According to HSE06-D3//r2SCAN+rVV10, N2O on Si(110) terminated by one H atom per surface Si atom (coverage 0.80 per nm², reacted: split into N2 (unbound) and O (on Si), 1 N-O bond opened) (remark: not checked against measurements; other products may be lower) has an adsorption energy of the reacted state relative to the gas-phase molecule (negative if exothermic) of -3.99 eV. At the RPBE-D3//r2SCAN+rVV10 level, SiH2 on α-cristobalite SiO2(101) with 2.4 trimethylsiloxy and 2.4 OH groups per nm² (coverage 0.61 per nm², reacted: SiCH5 (with CH3 from the surface, on Si)) (remark: not checked against measurements; one of several forms of this termination; other products may be lower) shows an adsorption energy of the reacted state relative to the gas-phase molecule (negative if exothermic) of -2.45 eV. At the ωB97M-V//r2SCAN+rVV10 level, the HF/monoclinic HfO2(-111) adsorption system, bare surface (coverage 0.76 per nm², reacted: split into F (on Hf) and H (on O), 1 F-H bond opened) (remark: not checked against measurements) shows an adsorption energy of the reacted state relative to the gas-phase molecule (negative if exothermic) of -2.23 eV.